DFT results

[GGA-PBEsol] Mg2STe [P3m1, trigonal], (11-20)-plane biaxial strain: +2%, cell clamped out of plane: average distance from each atom to its closest neighbor = 2.562 angstrom, smallest first-neighbour distance of tellurium = 2.742 angstrom, first-shell Te bond distance (max.) = 2.836 angstrom
[GGA-PBE] PbAl2ZrO6 [R32, rhombohedral]: CBM effective mass = 1.33 m_0
[PBE+D3(BJ)] BiTaC2 [R3m, rhombohedral]: crystal density = 9.279 g/cm^3, average distance from each atom to its closest neighbor = 2.121 angstrom, a = 3.463 angstrom, unit-cell edge length c = 21.40 angstrom, average distance from the Ta site to its 4 nearest neighbors = 2.061 angstrom
[GLLB-SC] PbSrTi2O6 [P4mm, tetragonal], -1.5% axial strain in the [110] direction: calculated Eg^dir = 4.096 eV
[GGA-PBE] Cu4Zn [P-6m2, hexagonal]: a = 2.615 angstrom, unit-cell edge length c = 21.01 angstrom, crystal density = 8.527 g/cm^3, average distance from each atom to its closest neighbor = 2.577 angstrom, smallest first-neighbour distance of zinc = 2.615 angstrom, first-shell Zn bond distance (max.) = 2.626 angstrom
[PBEsol0] pyrochlore In2Ge2O7, (110) biaxial strain, ε = -0.5%: calculated E_gap = 3.78 eV; vs observed: unstrained In2Ge2O7 (C2/m): band gap 4.43 eV
[GGA-PBE] MgNb2O6 [P2_12_12, orthorhombic] (remark: doubtful: it includes the strain energy of another functional's geometry): total energy with respect to the Pbcn-ordered phase = 41.14 meV/atom
[GGA-PBE] AgBi2 [R-3m]: ρ × λ parallel to the c axis = 13.04 10⁻¹⁶ Ω m²
[HSE06] Lu2YSc3O9 [P3m1, trigonal], (0001) biaxial strain, ε = +3%: calculated Eg^dir = 5.483 eV
[LDA] ZrNbCN [R3m, rhombohedral]: mean atomic volume = 11.3 Å³/atom
[revPBE] Li2TaVO6 [R3], on the lattice of Li2TaNbO6: calculated Eg^dir = 2.546 eV
[HSE06@PBE] Sr2NbInO6 [Fm-3m, cubic], 3 GPa: calculated Eg^dir = 5.697 eV
[GGA-PBE] WVO4 [Cmmm], no spin (remark: doubtful): energy difference E − EFM (reference initialized as FM) = 134.7 meV per V atom
[GGA-PBEsol] Al6P5As [P3m1, trigonal]: crystal density = 2.598 g/cm^3, average distance from each atom to its closest neighbor = 2.374 angstrom, a = 3.893 angstrom, unit-cell edge length c = 19.07 angstrom, average distance from the Al site to its 4 nearest neighbors = 2.384 angstrom
[LDA] BaSrTi2O6 [Pmm2], at 9 GPa: mean atomic volume = 11.4 Å³/atom
[r²SCAN] Al2S2Te [I41md]: CBM effective mass = 0.50 m_0